Simulation summary

With r2SCAN on PBEsol geometries, we obtain for Mn on W's site at the ⟨100⟩ edge dislocation in W (Im-3m) (Burgers vector ⟨100⟩, line along ⟨011⟩, glide plane (011), one defect per 8.9 Å of line) (remark: this method missed its lab check) a binding energy to the dislocation (positive if they attract) of 1.46 eV.
Calculations on substitutional Re on the Al site (ReAl) in Al7BN8 (Cm) (at the 4b lattice site of an ordered alloy, with 4 nitrogen neighbours averaging 1.90 Å from the site, grown to favour this defect most, with rhenium at a chemical potential of 0 eV and aluminum at -2.23 eV, taking the pure elements as zero) with r2SCAN with HSE06 band edges (remark: the host itself is unstable; the chemical potentials are unsure; not checked against measurements) yield a formation energy with Fermi level at valence band top (charge +2) of -1.24 eV, a formation energy with Fermi level at valence band top (charge +1) of 1.26 eV, a formation energy with Fermi level at valence band top (charge 0) of 4.43 eV, a formation energy with Fermi level at valence band top (charge -1) of 7.93 eV, a formation energy with Fermi level at valence band top (charge -2) of 12.32 eV and a formation energy with Fermi level in mid gap of 3.81 eV.
With r2SCAN on r2SCAN+rVV10 geometries, we obtain for a surface Mo atom (bonded to H and 10 Mo, and to C of the adsorbate; level with the adsorbate-free surface's top heavy atom; one of 2 alike) beside reacted SiMe3F (split into C2H6FSi (on Mo) and CH3 (on Mo)) on bare Mo(110) (coverage 0.89 per nm²) (remark: other products may be lower) a Bader charge of Mo (ground state) of 0.12 e and a Bader charge of Mo (with the core hole, counting its charge) of -0.32 e.
With rev-vdW-DF2//r2SCAN+rVV10, we obtain for the reaction O-H* + Al2Me6 → O-Al2Me5* + CH4 (first ligand exchange) on α-cristobalite SiO2(101) surface with 4.9 single silanol groups/nm² (in-plane supercell area of 1.63 nm²) (remark: not checked against measurements) an adsorption energy before reaction (negative if bound) of -0.58 eV, a reaction energy (from the separated reactants to the separated products) of -2.33 eV, a reaction energy (from the separated reactants to the separated products, at the best site found) of -2.53 eV, a reaction energy (from the separated reactants to the adsorbed products, before desorption) of -2.47 eV and a desorption energy of the gaseous product of 0.14 eV.